First-principles data

Crystal	Symmetry	System	Functional	ΔH_sol(In on Hf site) [eV]	ΔH_sol(In on Hf site) at saturation [eV]	Change in supercell volume on replacing one hafnium atom with indium [Å^3]
Hf5CN4	R-3m	dilute In dopant	r2SCAN	2.79	2.79	2.5